First-principles data

## scheelite-type hafnium germanate, -1.2% biaxial strain parallel to (001)
DFT (r2SCAN) results
static dielectric constant: 16